Task: estimate the PET-OMat-S (machine-learned potential) result for monoclinic Co₃Ni₃Sn₄S₄ (space group Cm, No. 8) (-1.6% equibiaxial strain in (001)).
Answer: elastic strain energy 4.025 meV atom⁻¹ and average in-plane stress (tensile positive) -2.593 GPa

Task: estimate the RPBE result for trigonal Na₂LiF₃ (space group P-3m1, No. 164) ((0001) biaxial strain, ε_∥ = +2%, ε_⊥ = 0).
Answer: elastic strain energy 2.881 meV atom⁻¹ and average in-plane stress (tensile positive) 1.886 GPa

Task: estimate the GGA-PBE result for an ultrathin sheet of TiSTe (both in-plane lattice constants changed by +2%).
Answer: elastic strain energy 5.781 meV atom⁻¹ and average in-plane stress (tensile positive) 1.315 N/m

Task: estimate the MACE-MPA-0 (machine-learned potential) result for cubic InF₃ (space group Pm-3m, No. 221) (-3.6% equibiaxial strain in (001)).
Answer: elastic strain energy 35.90 meV atom⁻¹ and average in-plane stress (tensile positive) -9.562 GPa

Q: What does Stillinger-Weber (force field) give for zinc-blende ZnSe (space group F-43m) (-2% biaxial strain in the (001) plane)?
A: The elastic strain energy is 5.247 meV atom⁻¹ and the average in-plane stress (tensile positive) is -1.894 GPa.

Task: estimate the DFT-LDA result for tetragonal ordered Ga₀.₅Al₀.₅N (space group P4/mmm, No. 123) (-2% axial strain in the [001] direction).
Answer: elastic strain energy 3.706 meV atom⁻¹ and uniaxial stress σ (positive in tension) -7.059 GPa

Q: What does PET-MAD-S 1.6 (machine-learned potential) give for trigonal ordered Al₀.₅In₀.₅GaO₃ (space group P-3m1, No. 164) (+1% equibiaxial strain in (0001))?
A: The elastic strain energy is 2.780 meV atom⁻¹ and the average in-plane stress (tensile positive) is 4.054 GPa.

Q: What does MACE-MPA-0 (machine-learned potential) give for villiaumite (NaF) (applied [001]–[110] shear of +4.5%)?
A: The elastic strain energy is 2.292 meV atom⁻¹ and the σ_shear is 1.204 GPa.

Task: estimate the vdW-DF-cx result for trigonal Ag₅CuSn₆ (space group P-3m1, No. 164) (-0.5% equibiaxial strain in (0001)) (remark: doubtful).
Answer: elastic strain energy 0.451 meV atom⁻¹

Task: estimate the rigid-ion Morse (force field) result for cubic SrSnO3 (space group Pm-3m) (-2% uniaxial strain along [001]).
Answer: elastic strain energy 4.457 meV atom⁻¹ and uniaxial stress σ (positive in tension) -5.454 GPa

Q: What does PET-OMat-S (machine-learned potential) give for monoclinic ordered MgGe₀.₅Si₀.₅N₂ (space group Pc, No. 7) (+0.75% axial strain in the [100] direction)?
A: The elastic strain energy is 0.514 meV atom⁻¹ and the uniaxial stress σ (positive in tension) is 1.932 GPa.

Task: estimate the SevenNet-0+D3(BJ) (machine-learned potential) result for hexagonal WSeTe (space group P6₃mc, No. 186) (-0.75% equibiaxial strain in (0001)).
Answer: elastic strain energy 1.348 meV atom⁻¹ and average in-plane stress (tensile positive) -1.295 GPa

Q: What does MACE-MPA-0 (machine-learned potential) give for rhombohedral CoAg₂Cu₂ (space group R3m, No. 160) (+1% equibiaxial strain in (0001))?
A: The elastic strain energy is 2.126 meV atom⁻¹ and the average in-plane stress (tensile positive) is 2.292 GPa.

Q: What does PET-MAD-S 1.6 (machine-learned potential) give for tetragonal TaNiAl₂ (space group I-4m2, No. 119) (+2% axial strain in the [110] direction)?
A: The elastic strain energy is 5.455 meV atom⁻¹ and the uniaxial stress σ (positive in tension) is 5.780 GPa.

Task: estimate the EAM (force field) result for W2PtNi (space group Pmmm) (+1% biaxial strain in the (001) plane).
Answer: elastic strain energy 2.355 meV atom⁻¹ and average in-plane stress (tensile positive) 2.440 GPa

Task: estimate the r²SCAN result for rutile GeO₂ (+1% equibiaxial strain in (001)).
Answer: elastic strain energy 2.250 meV atom⁻¹ and average in-plane stress (tensile positive) 3.903 GPa

Q: What does MACE-MPA-0 (machine-learned potential) give for monoclinic VCrB₇C (space group Pm, No. 6) (+2.25% equibiaxial strain in (001))?
A: The elastic strain energy is 12.69 meV atom⁻¹ and the average in-plane stress (tensile positive) is 11.43 GPa.

Q: What does PET-OMat-S (machine-learned potential) give for tetragonal KLiSnN₂ (space group P-4m2, No. 115) ((100) biaxial strain, ε_∥ = +1%, ε_⊥ = 0)?
A: The elastic strain energy is 1.326 meV atom⁻¹ and the average in-plane stress (tensile positive) is 1.177 GPa.

Task: estimate the r²SCAN result for orthorhombic PbSnF₄ (space group C222₁, No. 20) (-1% equibiaxial strain in (010)).
Answer: elastic strain energy 1.702 meV atom⁻¹ and average in-plane stress (tensile positive) -1.000 GPa

Q: What does SCAN give for CuAu-ordered Ga₀.₅Al₀.₅As (space group P-4m2, No. 115) (-2% equibiaxial strain in (001))?
A: The elastic strain energy is 7.322 meV atom⁻¹ and the average in-plane stress (tensile positive) is -2.602 GPa.

Task: estimate the PET-OMat-S (machine-learned potential) result for trigonal Cd₄Hg₂SSe₅ (space group P3m1, No. 156) (-0.5% axial strain in the [0001] direction).
Answer: elastic strain energy 0.129 meV atom⁻¹ and uniaxial stress σ (positive in tension) -0.285 GPa

Q: What does PET-OMat-S (machine-learned potential) give for rhombohedral CaY₂CrO₆ (space group R-3, No. 148) (-3% equibiaxial strain in (0001))?
A: The elastic strain energy is 24.99 meV atom⁻¹ and the average in-plane stress (tensile positive) is -10.69 GPa.

Q: What does GGA-PBEsol give for rhombohedral ScGa₂AlO₆ (space group R3, No. 146) (-3% equibiaxial strain in (0001))?
A: The elastic strain energy is 27.14 meV atom⁻¹ and the average in-plane stress (tensile positive) is -14.84 GPa.

Task: estimate the GGA-PBEsol result for MgSiO3 (space group C2/m) (+2% biaxial strain in the (001) plane, other dimensions held).
Answer: elastic strain energy 7.453 meV atom⁻¹ and average in-plane stress (tensile positive) 6.542 GPa